First-principles data

We ran DFT-PBEsol on randomly distributed O interstitials in Pd$_{2}$Si (palladium silicide) (P$\bar{6}$2m, hexagonal) (concentration of 12.2 per 100 host sites) (remark: from only two cells; the lattice partly rebuilt itself on relaxing; a cell changed shape, which a film might not allow) and found that its typical O–O nearest-neighbor distance is 3.06 Å, its typical separation of O from its nearest Si neighbour is 1.72 Å, its typical separation of O from its nearest Pd neighbour is 2.26 Å, its typical Si–Si nearest-neighbor distance is 3.14 Å, its typical separation of Si from its nearest Pd neighbour is 2.37 Å and its typical Pd–Pd nearest-neighbor distance is 2.74 Å. We ran r²SCAN-D4//ωB97X-D3(BJ) on the post-reactive complex for Rh(CH$_{2}$CHCH$_{2}$)$_{3}$ + SiH$_{2}$Cl$_{2}$ → RhH(CH$_{2}$CHCH$_{2}$)$_{2}$ + SiHCl$_{2}$CH$_{2}$CHCH$_{2}$ (ligand exchange, gas phase) (S = 0) (remark: not checked against measurements) and found that its relative enthalpy at 298 K (vs. separated reactants) is -59.8 kJ/mol. When the bimolecular gas-phase exchange AlF$_{3}$ + SiH$_{2}$I$_{2}$ → AlF$_{2}$I + SiH$_{2}$FI is calculated with PW6B95-D3(BJ)//ωB97X-D3(BJ) (remark: not checked against measurements), the ΔH of reaction at 298 K is -17.1 kJ/mol. When an O atom (bonded to 4 In; 3.79 Å from the defect) at an O vacancy holding two H (charge 0; as two H on metals; the missing O was bonded to 3 In and 1 Zn; nearest metals In at 2.1 Å, In at 2.2 Å, Zn at 2.3 Å, In at 3.1 Å and In at 3.2 Å) in amorphous In-Ga-Zn oxide (In:Ga:Zn = 10:1:1) is calculated with DFT-r2SCAN (remark: not checked against measurements; a learned potential made the glass; with the core hole its sign may differ), the initial-state contribution to the O 1s binding energy shift from the average over O atoms in the defect-free film is 0.45 eV and the O 1s binding energy shift in the initial-state approximation, relative to the same atom without the defect is -0.29 eV. When interstitial Cu in amorphous Mo$_{2}$C (inserted into the largest voids, then relaxed, average over sites) is calculated with DFT-r2SCAN (remark: a learned potential made the glass), the Bader charge of Cu at the transition state of the easiest hop is -0.21 e, the atoms-in-molecules (AIM) volume of Cu at the saddle of the easiest diffusion jump is 12.0 Å3, the magnetic moment of Cu at the saddle point of the jump with the lowest migration barrier is 0.0 μ_B and the nearest-neighbor distance of Cu at the saddle point of the lowest-barrier hop is 2.06 Å. We ran HSE06-D3(BJ)//r²SCAN+rVV10 with a CCSD(T) cluster correction on the etch step (*Ge)2(*SiH)GeH + NF2(g) → (*Ge)2(*SiH)Ge• + NHF2(g) (NF2• taking H) on dimerized Si$_{0.5}$Ge$_{0.5}$(100)-(2×1) with all dimer atoms singly capped by hydrogen (cell area 1.22 nm²) (remark: not checked against measurements; one random arrangement of the alloy) and found that its adsorption energy ΔE$_{ads}$ of the unreacted species (more negative = more strongly bound) is -0.11 eV, its energy of the separated products relative to the separated reactants is -0.18 eV, its E(adsorbed products) − E(separated reactants) is -0.36 eV and its desorption energy of the gas-phase product is 0.18 eV. When the reaction Zn* + 2 Cl* + CH4(g) → Zn vacancy + ZnCl(CH3)(g) + HCl(g) at a top Zn atom (originally bonded to 4 Cl) on delta-ZnCl$_{2}$ (100) (1.82 nm² supercell) is calculated with HSE06-D3(BJ)//r²SCAN+rVV10 (remark: r2SCAN+rVV10 missed its lab check on which materials etch), the energy of the overall reaction per atom removed is 3.98 eV. When [Fe(H$_{3}$SiO$_{4}$)(OH)(H$_{2}$O)$_{4}$]+ in aqueous media (octahedral, sextet, ligand bound by 1 O, protonated at O ×3; ligand, in any protonation state: silicate) is calculated with B3LYP-D4/C-PCM with no outer waters, the length of the iron–oxygen bond to the ligand is 1.888 Å, the iron–hydroxide bond length is 1.862 Å, the shortest Fe–OH2 bond length is 2.139 Å and the longest Fe–O(aqua) distance is 2.215 Å. When Zn-site Sb (SbZn) in ZnTe (zinc telluride) (F$\bar{4}$3m, cubic) is calculated with DD-RSH-CAM, the nearest-neighbour Sb–Te distance, charge state +2 is 2.82 Å, the Δr(Sb) from the lattice site, q = +2 is 0.03 Å, the nearest-neighbour Sb–Te distance, charge state +1 is 2.85 Å, the Δr(Sb) from the lattice site, q = +1 is 0.31 Å, the nearest-neighbour Sb–Te distance, charge state 0 is 2.84 Å and the Δr(Sb) from the lattice site, q = 0 is 1.16 Å. When a single germanium vacancy near the boundary between SiO$_{2}$ and (001) Si$_{0.75}$Ge$_{0.25}$ pseudomorphically strained to silicon (7.7 Å from interface 1 on the Si$_{0.75}$Ge$_{0.25}$ side, at a site with 1 Ge and 3 Si nearest neighbours) is calculated with DFT-r2SCAN (remark: one site in one model; the same calculation in HSE06 missed its lab check), the effective correlation energy U for defect charge q = +1 is 0.41 eV. We ran rev-vdW-DF2 on the band of the bend of GeH bonded to three Ge (2 modes per cell) at the reacting site after the step O-H* + MoO2Cl2 → O-MoO2Cl* + HCl on (2×1)-reconstructed Ge(100) surface with each dimer capped by one OH and one H and all OH on the same side of the row (1.3 nm² surface cell) (remark: not checked against measurements; the product may have lower forms) and found that its infrared band strength per cell for out-of-plane polarisation is 0.2 km/mol. When the oxidation of the Si–Ge bond in the SiGe cluster model SiH$_{2}$(OH)-Ge(GeH$_{3}$)$_{3}$ by H$_{2}$O$_{2}$ in aqueous solution (microsolvated by 3 additional H2O, c(etchant) = 1 mol/L, oxidation in multiple steps) is calculated with PBE0-D3(BJ)/SMD//B3LYP-D4 (remark: this method missed its lab check; ωB97M-V's barriers for Ge and SiGe are far above those from measured etch rates), the overall free-energy barrier ΔG‡ (25 °C, largest climb from the reactants or any earlier minimum) is 75.9 kJ/mol and the per-bond log10 TST rate (rate in s⁻¹) for 1 M etchant at T = 25 °C is -0.5. When thermal ALD of Mo on Mo(110) from Mo((CH3)3CN)2Cl2, then N2H4 (doses: 10 Pa for 2 s then 100 Pa for 10 s, with 5 s purges) is calculated with a mean-field microkinetic model on r²SCAN+rVV10//rev-vdW-DF2 (worse than guessing on published processes) (remark: this model missed its lab check; the model has no sink for the precursor's carbon, so any that stays limits growth; no growth of Mo, with solid MoC favoured; that may be false, as this functional puts deposition too far uphill; not yet steady), the net growth per cycle of molybdenum at a deposition temperature of 400 °C is 0.0059 atoms/nm². When the gas-phase dissociative electron attachment e⁻ + CF3SO3H → CF3SO3⁻ + H (parent molecule: trifluoromethanesulfonic acid) is calculated with CCSD(T)//ωB97X-D3(BJ) (remark: not checked against measurements), the thermodynamic threshold energy at 0 K is -0.67 eV. We ran DFT-r2SCAN on an O atom (bonded to 4 In; 2.66 Å from the defect) at interstitial H (charge -1; as a hydroxyl; nearest metals In at 2.3 Å, In at 2.4 Å, In at 2.4 Å, In at 2.8 Å and In at 2.9 Å) in amorphous phase of In-Ga-Zn-O with 3:1:2 cation stoichiometry (remark: not checked against measurements; a learned potential made the glass; it may ionize in a larger cell; metals trap two of the electrons, and in HSE06 such forms are almost never as stable as charge +1; without the cell's charged background, about 0.2 eV higher per unit of positive charge; with the core hole its sign may differ) and found that its initial-state contribution to the O 1s binding energy shift from the average over O atoms in the defect-free film is -0.17 eV and its O 1s binding energy shift in the initial-state approximation, relative to the same atom without the defect is -0.03 eV. When a Si atom (bonded to 4 O at 1.61 to 1.62 Å; 5.3 Å into the amorphous SiO2 from the electrode's outer plane) in a stack of amorphous SiO$_{2}$ capacitor with Mo(110) electrodes and 1.8 excess O atoms per nm² is calculated with LAK ΔSCF on r²SCAN geometries (remark: atoms' shifts narrowly missed their lab check; one small model of the interface; the stack has a lower, rebuilt form; the oxide's binding energies are probably too high), the Si 2p CEBE (zero at E$_{F}$, scale calibrated to one measured line) is 103.80 eV. When the gas-phase reaction SiMe(OMe)3 + HF → SiMeF(OMe)2 + MeOH is calculated with ωB97M(2)//PBE0-D3(BJ) (remark: not checked against measurements), the enthalpy change of the reaction at 298 K is -41.9 kJ/mol. When H_i close to the Si(001)–HfO$_{2}$ boundary (2.2 Å into the amorphous HfO2 from interface 1, the upper (001) face of Si against HfO2, bonded to 1 O at charge +1, bonded to 1 Hf + 1 Si at charge -1) is calculated with DFT-HSE06 (remark: one site in one model; one charge is only metastable; its depth differs with its charge; this method missed its lab check; includes rebonding), the configuration coordinate displacement ΔQ for the +1/-1 transition is 9.7 amu^½ Å. We ran PBE0-D3(BJ)//ωB97X-D3(BJ) on the gas-phase dissociative electron attachment e⁻ + LaCl3(SMe2) → LaCl2(SMe2)⁻ + Cl (remark: not checked against measurements; a ground state's spin is unsure) and found that its thermodynamic threshold energy at 0 K is 4.58 eV. We ran optB88-vdW//r²SCAN+rVV10 on the reaction Ru(tmm)(CO)3 → C7H5O3Ru* + H* (by C-H scission; Ru(tmm)(CO)3 = tricarbonyl(trimethylenemethane)ruthenium) at a full inhibitor layer of ethanethiol (bound by EtSH → C2H5S* + ½ H2; 6.3 per nm²), less one molecule per cell, on Ru(0001) (clean surface) (surface cell area 1.57 nm²) (remark: not checked against measurements; the inhibitors move aside, over an unknown barrier) and found that its ΔE, separated reactants → adsorbed products is 0.62 eV. When a Cl atom (bonded to 2 In of the surface) of the adsorbed product of the step HfCl4 → HfCl3* + Cl* on clean bixbyite In$_{2}$O$_{3}$(111) surface (0.56 nm⁻² coverage) is calculated with r²SCAN on r²SCAN+rVV10 geometries (remark: the product may have lower forms), the net Bader charge of the chlorine atom in the ground state is -0.64 e, the Bader charge on core-ionised Cl, counting the hole's positive charge is 0.04 e and the Bader electrons gained by the adsorbate upon core-hole creation (overestimates the charge transfer) is 0.27. We ran r²SCAN-D4//ωB97X-D3(BJ) on gaseous WCl2Br2 (name: dibromodichlorotungsten) (remark: not checked against measurements) and found that its VIE is 7.97 eV, its adiabatic ionisation energy is 7.79 eV, its EA (vertical) is 1.50 eV, its adiabatic electron affinity E$_{ea}$ is 2.03 eV and its vertical photodetachment energy of the anion is 2.58 eV. When wurtzite Al$_{0.75}$Sc$_{0.25}$N doped with O (6.25% of anion sites), charge-compensated by cation vacancies (2.08% of cation sites) ((0001) film, -3% epitaxial strain, one Al$_{35}$Sc$_{12}$N$_{45}$O$_{3}$ SQS supercell) is calculated with r²SCAN+rVV10, the crystal density is 3.446 g/cc, the effective polar phonon frequency perpendicular to c is 653 cm^-1 and the effective polar optical phonon frequency parallel to the c axis is 560 cm^-1. When the reaction [C5H13O2Si]* + Mo(cht)(CO)3 → [C5H13O2Si]Mo(cht)(CO)2* + CO (Mo(cht)(CO)3 = tricarbonyl(cycloheptatriene)molybdenum) at a full inhibitor layer of trimethoxy(propyl)silane (bound by Si(nPr)(OMe)3 + H* → SiC5H13O2* + CH4O; 2.8 per nm²), less one molecule per cell, on amorphous SiO2 with 4.1 OH per nm² (1.45 nm² cell, gas at 10 Pa) is calculated with transition-state theory on optB88-vdW//r²SCAN+rVV10 (remark: not checked against measurements; from a constrained structure, not a true saddle; one patch of a glass that a learned potential made; the constraint may raise the top; the slab has a lower form; with estimated vibrations), the base-10 logarithm of the per-site net rate in s⁻¹ at 150 °C, assuming no competing reactions is -13.4, the base-10 logarithm of the per-site net rate in s⁻¹ at 250 °C, assuming no competing reactions is -11.0 and the base-10 logarithm of the per-site net rate in s⁻¹ at 350 °C, assuming no competing reactions is -9.4.